Ti3MoSi2 (space group P-3m1, No. 164), with the lattice vectors of Ti3MoAl2 / r²SCAN / intrinsic resistivity at 300 K: 81.6 μΩ cm
BaCdPt2Ga (space group I-4m2, No. 119) / HSE06 (remark: without LO-TO splitting) / top zone-centre optical mode: 159 cm-1